First-principles data

non-crystalline In2O3, H atom (of a hydroxyl; nearest O at 0.985 and 2.04 Å; its O has In at 2.24 Å (which has 6 O), In at 2.27 Å (6 O)) at interstitial H (charge -1; as a hydroxyl; nearest metals In at 2.6 Å, In at 2.7 Å, In at 3.0 Å, In at 3.1 Å and In at 3.2 Å)
functional: LAK on r2SCAN geometries
remark: such values missed their lab check, which had only other elements; a learned potential made the glass; it may ionize in a larger cell; metals trap two of the electrons, and in HSE06 such forms are almost never as stable as charge +1; includes a lasting rearrangement of the glass
quadrupole coupling C_Q of ²H: 0.239 MHz
field-gradient asymmetry η: 0.03

reaction of HF with GeH(SiH3)F–SiH3 (model compound for SiGe) that cleaves the Ge–Si linkage in aqueous solution, with 3 extra explicit water molecules and 1 M etchant, via an associative route
functional: ωB97M-V/C-PCM//B3LYP-D4
remark: this method missed its lab check; ωB97M-V's barriers for Ge and SiGe are far above those from measured etch rates
Gibbs energy barrier at 25 °C (largest rise from the reactants or any minimum reached first): 165.1 kJ/mol
log10 of the Eyring rate per bond in s⁻¹ (25 °C, 1 mol/L of etchant): -16.1

gas-phase abstraction pathway from SiH4 + H to SiH3 + H2
functional: ωB97M-V//ωB97X-D3(BJ)
Eckart tunneling factor at the highest transition state (100 °C): 2.1
Eckart tunneling factor at the highest transition state (200 °C): 1.6
Eckart tunneling factor at the highest transition state (300 °C): 1.4
Eckart tunneling factor at the highest transition state (400 °C): 1.3

Si(100)-(2×1) slab fully H-capped at the dimers, one H per dimer atom, etch step (*Ge)2(*SiH)SiH + H2O2(g) → (*Ge)(*SiH)SiH(OH) + *Ge(OH) (H2O2 breaking the Si-Ge back bond; Ge in place of two of the site's Si neighbours), 1.18 nm² surface cell
functional: transition-state theory on rev-vdW-DF2//r2SCAN+rVV10
remark: r2SCAN+rVV10 missed its lab check on barriers; a lower path may exist; a structure isn't fully relaxed
log10 of the rate of crossing the barrier in s⁻¹ (from the gas at 1 Torr, per free site, 25 °C): -5.8
log10 of the rate of crossing the barrier in s⁻¹ (from the gas at 1 Torr, per free site, 250 °C): -2.3
log10 of the rate of crossing the barrier in s⁻¹ (from the gas at 1 Torr, per free site, 600 °C): -0.2
log10 of the rate constant of crossing the barrier in s⁻¹ (from the adsorbed state, 25 °C): 0.5
log10 of the rate constant of crossing the barrier in s⁻¹ (from the adsorbed state, 250 °C): 5.5
log10 of the rate constant of crossing the barrier in s⁻¹ (from the adsorbed state, 600 °C): 8.2

ferroelectric orthorhombic (Pca2_1) Hf0.5Zr0.5O2(001) sandwiched between CoAl(110) electrodes under short-circuit conditions, 8 cation planes thick, ordered alloy, CsCl-type CoAl strained to fit the film, abrupt single-domain model, polarization counted from cubic fluorite, at the interface that the polarization points away from
functional: r2SCAN+rVV10
remark: not checked against measurements; the electrode is strained by up to 6.9%
areal density of contacts from the film's O to the electrode's Al: 10.1 per nm²
shortest length of contacts from the film's O to the electrode's Al: 1.85 Å
mean length of contacts from the film's O to the electrode's Al: 1.92 Å
areal density of contacts from the film's O to the electrode's Co: 7.6 per nm²
shortest length of contacts from the film's O to the electrode's Co: 1.93 Å
mean length of contacts from the film's O to the electrode's Co: 1.98 Å

amorphous Si3N4 with 4.3 NH2 and 4.3 NH per nm², reaction [CHO2]* + Ru(EtCp)2 → EtCp* + [CHO2]Ru(EtCp) (Ru(EtCp)2 = bis(ethylcyclopentadienyl)ruthenium) at a full inhibitor layer of HCOOH (bound by HCOOH + NH2* → CHO2* + NH3; 4.3 per nm²), 1.16 nm² cell
functional: optB88-vdW//r2SCAN+rVV10
remark: not checked against measurements; a higher saddle may lie on the way; from a constrained structure, not a true saddle; its edge-sharing tetrahedra may be unusually reactive; one patch of a glass that a learned potential made; the slab has a lower form
transition-state energy (relative to the separated reactants): 2.87 eV
activation barrier (from the adsorbed state): 4.19 eV

wurtzite ZnO (space group P63mc), S on O's site next to a vacancy of Zn, charge -2
functional: r²SCAN
remark: such values missed their lab check, which had only other elements
initial-state Zn 2p binding-energy shift from the perfect crystal (mean over 3 atoms 2.7 Å from the defect's centre): -0.33 eV
initial-state Zn 2p binding-energy shift from the perfect crystal (one atom 3.0 Å from the defect's centre): -0.91 eV
initial-state Zn 2p binding-energy shift from the perfect crystal (mean over 4 atoms 3.3 Å from the defect's centre): -0.94 eV
initial-state Zn 2p binding-energy shift from the perfect crystal (mean over 2 atoms 3.6 Å from the defect's centre): -0.87 eV
initial-state Zn 2p binding-energy shift from the perfect crystal (mean over 2 atoms 3.9 Å from the defect's centre): -0.92 eV

aqueous [CoF2(OH)(H2O)]⁻, tetrahedral, quartet
functional: ωB97M-V/SMD//B3LYP-D4 with no outer waters
Wiberg bond order from Co to F: 0.26
Wiberg bond order from Co to hydroxide: 0.35
Wiberg bond order from Co to water: 0.15